Hf3RhCu2 (space group Cmmm) by r²SCAN -> unscreened plasma frequency 4.16 eV, root-mean-square Fermi velocity 3.71 ×10⁵ m/s, product of resistivity and mean free path 11.3 ×10⁻¹⁶ Ω m², minimum plasma energy ħω_p 3.41 eV, maximum Drude plasma frequency 5.01 eV, product of bulk resistivity and mean free path (ρ0λ) along the optimal axis 8.25 ×10⁻¹⁶ Ω m²
Zr6GeTe2 (space group P-62m) by r²SCAN -> unscreened plasma frequency 2.04 eV, root-mean-square Fermi velocity 2.32 ×10⁵ m/s, product of resistivity and mean free path 30.0 ×10⁻¹⁶ Ω m², minimum plasma energy ħω_p 1.94 eV, maximum Drude plasma frequency 2.09 eV, product of bulk resistivity and mean free path (ρ0λ) along the optimal axis 29.4 ×10⁻¹⁶ Ω m²
calcium chromium niobium nitride CaCrNb2N4 (space group Cmcm, orthorhombic) by r²SCAN -> unscreened plasma frequency 2.78 eV, root-mean-square Fermi velocity 3.57 ×10⁵ m/s, product of resistivity and mean free path 25.1 ×10⁻¹⁶ Ω m², minimum plasma energy ħω_p 0.92 eV, maximum Drude plasma frequency 3.86 eV, product of bulk resistivity and mean free path (ρ0λ) along the optimal axis 14.0 ×10⁻¹⁶ Ω m²
intermetallic NbMnAu2 (space group P4/mmm, tetragonal) by r²SCAN -> unscreened plasma frequency 5.12 eV, root-mean-square Fermi velocity 5.55 ×10⁵ m/s, product of resistivity and mean free path 11.3 ×10⁻¹⁶ Ω m², minimum plasma energy ħω_p 2.79 eV, maximum Drude plasma frequency 5.96 eV, product of bulk resistivity and mean free path (ρ0λ) along the optimal axis 8.57 ×10⁻¹⁶ Ω m²
antiperovskite Ce3AlC by r²SCAN -> unscreened plasma frequency 2.19 eV, root-mean-square Fermi velocity 2.24 ×10⁵ m/s, product of resistivity and mean free path 27.3 ×10⁻¹⁶ Ω m², current spin polarization -40 %
intermetallic Y5In6 (space group Immm, orthorhombic) by r²SCAN -> unscreened plasma frequency 2.91 eV, root-mean-square Fermi velocity 3.77 ×10⁵ m/s, product of resistivity and mean free path 24.8 ×10⁻¹⁶ Ω m², minimum plasma energy ħω_p 2.49 eV, maximum Drude plasma frequency 3.32 eV, product of bulk resistivity and mean free path (ρ0λ) along the optimal axis 19.2 ×10⁻¹⁶ Ω m²
Ca2AgAu2 (space group P4/mbm) by r²SCAN -> unscreened plasma frequency 4.39 eV, root-mean-square Fermi velocity 7.34 ×10⁵ m/s, product of resistivity and mean free path 20.1 ×10⁻¹⁶ Ω m², minimum plasma energy ħω_p 4.21 eV, maximum Drude plasma frequency 4.73 eV, product of bulk resistivity and mean free path (ρ0λ) along the optimal axis 17.8 ×10⁻¹⁶ Ω m²
YHfPt4Ga2 (space group P-6m2) by r²SCAN -> unscreened plasma frequency 4.57 eV, root-mean-square Fermi velocity 5.79 ×10⁵ m/s, product of resistivity and mean free path 15.2 ×10⁻¹⁶ Ω m², minimum plasma energy ħω_p 2.57 eV, maximum Drude plasma frequency 5.29 eV, product of bulk resistivity and mean free path (ρ0λ) along the optimal axis 11.4 ×10⁻¹⁶ Ω m²
Ca4 Sb1 Te3 (space group Pm-3m, cubic) by r2SCAN+rVV10 -> unscreened plasma frequency 2.21 eV, root-mean-square Fermi velocity 3.26 ×10⁵ m/s, product of resistivity and mean free path 35.4 ×10⁻¹⁶ Ω m²
intermetallic BaRhZn2 (space group R3m, rhombohedral) by r²SCAN -> unscreened plasma frequency 3.60 eV, root-mean-square Fermi velocity 5.04 ×10⁵ m/s, product of resistivity and mean free path 21.4 ×10⁻¹⁶ Ω m², minimum plasma energy ħω_p 2.19 eV, maximum Drude plasma frequency 4.13 eV, product of bulk resistivity and mean free path (ρ0λ) along the optimal axis 17.5 ×10⁻¹⁶ Ω m²
strontium copper antimonide SrCuSb (space group I4_1md, tetragonal) by r2SCAN+rVV10 -> unscreened plasma frequency 0.85 eV, root-mean-square Fermi velocity 1.99 ×10⁵ m/s, product of resistivity and mean free path 149 ×10⁻¹⁶ Ω m², minimum plasma energy ħω_p 0.45 eV, maximum Drude plasma frequency 0.99 eV, product of bulk resistivity and mean free path (ρ0λ) along the optimal axis 111 ×10⁻¹⁶ Ω m²
intermetallic La2Co2Zn (space group C2/c, monoclinic) by r²SCAN -> unscreened plasma frequency 1.89 eV, root-mean-square Fermi velocity 2.22 ×10⁵ m/s, product of resistivity and mean free path 33.5 ×10⁻¹⁶ Ω m², minimum plasma energy ħω_p 1.70 eV, maximum Drude plasma frequency 2.21 eV, product of bulk resistivity and mean free path (ρ0λ) along the optimal axis 26.8 ×10⁻¹⁶ Ω m²